Simulation summary

HSE06 on r²SCAN geometries gives an H atom (neighbours Zn at 1.66 Å (which has 3 O), Ga at 1.67 Å (3 O); nearest O at 2.80 and 2.83 Å) at an O vacancy holding one H (charge +1; as H on metal; the missing O was bonded to 1 Ga and 2 Zn; nearest metals Ga at 1.7 Å, Zn at 2.0 Å, Ga at 3.0 Å, Zn at 3.1 Å and Ga at 3.7 Å) in amorphous InGaZnO4 of low density (5.53 g/cm³) (remark: such values missed their lab check, which had only other elements; a learned potential made the glass) a ²H quadrupolar coupling constant (C_Q) of 0.079 MHz and an electric-field-gradient (EFG) asymmetry η of 0.33.